Simulation summary

P<sub>2</sub>S<sub>3</sub> (space group Pmn2<sub>1</sub>, #31), free-standing 2D crystal, 4 layers by rVV10 → EA 3.92 eV